Compound & Case & Theory & Remark & Result \\
\hline
4H-SiC & manganese substitutional on silicon (Mn_Si), k configuration on the Si sublattice, M(q = 0) = 3 μ_B, M(q = -1) = 4 μ_B & HISS & this method missed its lab check & (−/0) level relative to the valence band maximum 1.61 eV; (−/0) level's depth below the conduction band minimum 2.07 eV \\
zincite (ZnO) & nitrogen interstitial defect (N_i), charge +1, spin 1, about Cs symmetry, nucleus: Zn with 4 O at 1.91 to 2.11 Å, 2.81 Å from the atom with the most spin & r2SCAN on HSE06 geometries & the isotropic part lacks core polarization & ⁶⁷Zn isotropic hyperfine interaction A_iso 3.96 MHz; axial component (A∥ − A_iso)/2 of the ⁶⁷Zn hyperfine tensor 1.17 MHz \\